compound; system; method; remark; minimum Hf–O bond length [Å]; longest Hf–O bond length [Å]; Hf–N bond length [Å]; length of the Hf-O bond to the adsorbed species [Å]
aminated m-HfO2(001) with 3.8 bridging NH2/nm² and 3.8 bridging OH/nm²; "surface Hf atom (bonded to 5 O and N, and to O of the adsorbate; 1.3 Å below the adsorbate-free surface's top heavy atom) beside intact adsorbed RuO4, surface concentration Γ = 0.95 nm⁻²"; r2SCAN+rVV10; the surface is metastable, as it has a lower form; 2.00; 2.22; 2.22; 2.38